| compound | space group | theory | result |
|---|---|---|---|
| PbSiGe2 | P3m1 | DFT-PBEsol | formation energy from the elements 0.26 eV/atom |
| WAs | I41md | DFT-PBE | average DOS within approximately ±0.2 eV of the Fermi level 0.616 states/eV per atom; average band velocity magnitude at E_F 4.194 10⁵ m/s |